DFT results

Substitutional Er on the Si site (ErSi) in 4H-silicon carbide [P6_3mc, hexagonal] (polytype 4H, cubic (k) Si site, charge state -1, N_def = 1E20 cm^-3, direction-averaged, carrier scattering of phonons omitted) was studied in HSE06 (partly with r2SCAN force constants) + T-matrix and Boltzmann transport (remark: the same calculation in r2SCAN missed its lab check on dopants that give free carriers; from a small supercell, whose images affect the defect strongly), where its lattice thermal conductivity at 300 K with defect scattering from the mass difference only equals 153 W m-1 K-1.

Substitutional B on the P site (BP) in zinc-blende gallium phosphide (-2 charge state, 1 × 10²⁰ defects per cm³, excluding phonon scattering by free carriers) was studied in PBEsol (partly with r2SCAN force constants) + T-matrix and Boltzmann transport (remark: the same calculation in r2SCAN missed its lab check on dopants that give free carriers; the defect's scattering is probably a little low), where its lattice thermal conductivity (T = 300 K, boundary mean free path Λb = 20 nm) equals 7.04 W m-1 K-1, its lattice thermal conductivity (T = 300 K, boundary mean free path Λb = 100 nm) equals 17.2 W m-1 K-1 and its lattice thermal conductivity (T = 300 K, boundary mean free path Λb = 1000 nm) equals 41.8 W m-1 K-1.

Si on In's site in bixbyite In2O3 [Ia-3] (S6-symmetric In site, charge +1, no free-carrier scattering, 1e20 defects/cm³) was studied in PBEsol (partly with r2SCAN force constants) + T-matrix and Boltzmann transport (remark: the same calculation in r2SCAN missed its lab check on dopants that give free carriers), where its lattice thermal conductivity at 300 K with defect scattering from the mass difference only equals 12.3 W m-1 K-1.

Within HSE06 (partly with r2SCAN force constants) + T-matrix and Boltzmann transport, C on Al's site in wurtzite AlN [P63mc] (neutral, 1 unpaired electron, C relaxed off the site, 1e20 defects/cm³, averaged over directions) (remark: the same calculation in r2SCAN missed its lab check; leaves out scattering by the defect's spin or reorientation) is found to have a lattice thermal conductivity at 300 K with defect scattering from the mass difference only of 297 W m-1 K-1 and a lattice thermal conductivity at 300 K with defect scattering from force-constant changes only of 185 W m-1 K-1.

Within HSE06 (partly with r2SCAN force constants) + T-matrix and Boltzmann transport, substitutional Na on the Ga site (NaGa) in α-gallium oxide [R-3c, rhombohedral] (-2 charge state, 1 × 10²⁰ defects per cm³, excluding scattering by free carriers, isotropic average) (remark: the same calculation in r2SCAN missed its lab check on dopants that give free carriers; the defect's scattering is probably a little low) is found to have a lattice thermal conductivity at 300 K with defect scattering from force-constant changes only of 13.5 W m-1 K-1.

Within HSE06 (partly with r2SCAN force constants) + T-matrix and Boltzmann transport, B on O's site in MgO [Fm-3m] (charge +3, B relaxed off the site, like an interstitial beside a vacancy, no free-carrier scattering) (remark: the same calculation in r2SCAN missed its lab check on dopants that give free carriers; the defect's scattering is probably a little low) is found to have a κph (T = 300 K, n_def = 1 × 10¹⁷ cm⁻³) of 54.8 W m-1 K-1, a lattice component of the thermal conductivity at 300 K with 1 × 10¹⁸ defects per cm³ of 54.5 W m-1 K-1, a lattice thermal conductivity at 300 K for a defect concentration of 1 × 10¹⁹ cm⁻³ of 51.2 W m-1 K-1, a lattice heat conductivity for 1 × 10²⁰ defects per cubic centimetre at 300 K of 35.3 W m-1 K-1 and a κL at 300 K with 1 × 10²¹ defects/cm³ of 14.7 W m-1 K-1.

Substitutional F on the As site (FAs) in zinc-blende indium arsenide [F-43m, cubic] (1E20 defects/cm3 of charge +2, F relaxes away from the ideal site, phonon scattering by carriers not included) was studied in r2SCAN + T-matrix and Boltzmann transport (remark: this method missed its lab check on dopants that give free carriers; the defect's scattering is probably a little low; the host's gap nearly or wholly closes in this functional; rough, as a distortion around the defect is nearly unstable), where its lattice thermal conductivity (T = 300 K, boundary mean free path Λb = 20 nm) equals 2.21 W m-1 K-1, its lattice thermal conductivity (T = 300 K, boundary mean free path Λb = 100 nm) equals 3.48 W m-1 K-1 and its lattice thermal conductivity (T = 300 K, boundary mean free path Λb = 1000 nm) equals 5.04 W m-1 K-1.

As on Sn's site in rutile SnO2 [P42/mnm] (charge +1, no free-carrier scattering, 1e20 defects/cm³, averaged over directions) was studied in r2SCAN + T-matrix and Boltzmann transport (remark: this method missed its lab check on dopants that give free carriers; the defect's scattering is probably a little low), where its lattice thermal conductivity (T = 300 K, boundary mean free path Λb = 20 nm) equals 10.7 W m-1 K-1, its lattice thermal conductivity (T = 300 K, boundary mean free path Λb = 100 nm) equals 20.1 W m-1 K-1 and its lattice thermal conductivity (T = 300 K, boundary mean free path Λb = 1000 nm) equals 31.8 W m-1 K-1.

Within HSE06 (partly with r2SCAN force constants) + T-matrix and Boltzmann transport, substitutional Zr on the Ga site (ZrGa) in zinc-blende gallium arsenide (+1 charge state, 1 × 10²⁰ defects per cm³, excluding phonon scattering by free carriers) (remark: the same calculation in r2SCAN missed its lab check on dopants that give free carriers; the defect's scattering is probably a little low; from a small supercell, whose images affect the defect strongly) is found to have a lattice thermal conductivity at 300 K with defect scattering from force-constant changes only of 25.9 W m-1 K-1.

Ni on Ga's site in wurtzite GaN [P63mc] (neutral, 3 unpaired electrons, 1e20 defects/cm³, averaged over directions) was studied in PBEsol (partly with r2SCAN force constants) + T-matrix and Boltzmann transport (remark: the same calculation in r2SCAN missed its lab check; leaves out scattering by the defect's spin or reorientation), where its lattice thermal conductivity at 300 K with defect scattering from the mass difference only equals 213 W m-1 K-1 and its lattice thermal conductivity at 300 K with defect scattering from force-constant changes only equals 185 W m-1 K-1.

Within PBEsol (partly with r2SCAN force constants) + T-matrix and Boltzmann transport, substitutional Fe on the Zn site (FeZn) in wurtzite zinc oxide [P6_3mc, hexagonal] (charge state +1, 5 unpaired electrons, free-carrier scattering neglected, defect concentration 1 × 10²⁰ cm⁻³) (remark: the same calculation in r2SCAN missed its lab check on dopants that give free carriers; the defect's scattering is probably a little low; leaves out scattering by the defect's spin or reorientation) is found to have a κL (⊥ c, 300 K) of 41.9 W m-1 K-1 and a lattice thermal conductivity along the c axis at 300 K of 45.4 W m-1 K-1.

Within PBEsol (partly with r2SCAN force constants) + T-matrix and Boltzmann transport, Cd on In's site in zinc-blende InP [F-43m] (charge -1, no free-carrier scattering, 1e20 defects/cm³) (remark: the same calculation in r2SCAN missed its lab check on dopants that give free carriers; the defect's scattering is probably a little low) is found to have a lattice thermal conductivity at 300 K with defect scattering from force-constant changes only of 37.2 W m-1 K-1.

Within HSE06 (partly with r2SCAN force constants) + T-matrix and Boltzmann transport, substitutional Y on the Al site (YAl) in B3 aluminum phosphide (neutral defects at 1e20 cm⁻³) (remark: the same calculation in r2SCAN missed its lab check; from a small supercell, whose images affect the defect strongly) is found to have a lattice thermal conductivity at 300 K with defect scattering from the mass difference only of 54.4 W m-1 K-1 and a lattice thermal conductivity at 300 K with defect scattering from force-constant changes only of 51.9 W m-1 K-1.

Within r2SCAN + T-matrix and Boltzmann transport, O on Ge's site in diamond-cubic Ge [Fd-3m] (charge -2, O relaxed off the site, like an interstitial beside a vacancy, no free-carrier scattering) (remark: this method missed its lab check on dopants that give free carriers; rough, as it's largely extrapolated to long waves; rough, as its electronic state depends on the k-points; rough, as an atom is too loosely held to be harmonic; sensitive to a small gap between the defect's levels) is found to have a κL at 300 K with 1 × 10²¹ defects/cm³ of 7.43 W m-1 K-1.

Substitutional P on the O site (PO) in α-alumina [R-3c, rhombohedral] (charge state +5, off-site P (interstitial–vacancy-like), free-carrier scattering neglected, defect concentration 1×10²⁰ cm⁻³, directionally averaged) was studied in PBEsol (partly with r2SCAN force constants) + T-matrix and Boltzmann transport (remark: the same calculation in r2SCAN missed its lab check on dopants that give free carriers), where its lattice thermal conductivity at 300 K with defect scattering from the mass difference only equals 35.5 W m-1 K-1.

Interstitial Cl in C [Fd-3m] (charge +1, no free-carrier scattering) was studied in PBEsol (partly with r2SCAN force constants) + T-matrix and Boltzmann transport (remark: the same calculation in r2SCAN missed its lab check on dopants that give free carriers; from a small supercell, whose images affect the defect strongly), where its κph (T = 300 K, n_def = 1 × 10¹⁷ cm⁻³) equals 2290 W m-1 K-1, its lattice component of the thermal conductivity at 300 K with 1 × 10¹⁸ defects per cm³ equals 2120 W m-1 K-1, its lattice thermal conductivity at 300 K for a defect concentration of 1 × 10¹⁹ cm⁻³ equals 1380 W m-1 K-1 and its lattice heat conductivity for 1 × 10²⁰ defects per cubic centimetre at 300 K equals 477 W m-1 K-1.

Within HSE06 (partly with r2SCAN force constants) + T-matrix and Boltzmann transport, interstitial H (H_i) in beta-silicon nitride (+1 charge state, 1 × 10²⁰ defects per cm³, excluding phonon scattering by free carriers) (remark: the same calculation in r2SCAN missed its lab check on dopants that give free carriers; the defect's scattering is probably a little low; this method makes the pure crystal's conductivity far too high) is found to have a κL (⊥ c, 300 K) of 127 W m-1 K-1 and a lattice thermal conductivity along the c axis at 300 K of 276 W m-1 K-1.

Sn on Ga's site in ZnInGaO4 [R3m] (ordered model, charge +1, no free-carrier scattering, 1e20 defects/cm³) was studied in HSE06 (partly with r2SCAN force constants) + T-matrix and Boltzmann transport (remark: the same calculation in r2SCAN missed its lab check on dopants that give free carriers; the defect's scattering is probably a little low; the real, disordered material conducts heat much less well), where its κL (⊥ c, 300 K) equals 26.2 W m-1 K-1 and its lattice thermal conductivity along the c axis at 300 K equals 19.0 W m-1 K-1.